DFT results

Formula  Symmetry  Method  Density [g/cm³]  Mean distance to the nearest neighbour [Å]  Lattice constant a [Å]  Lattice constant c [Å]  Mean distance from the Hf site to its first shell of neighbours [Å]
Hf4C3Si  P63/mmc  DFT (r2SCAN)  11.53  2.335  3.297  23.81  2.307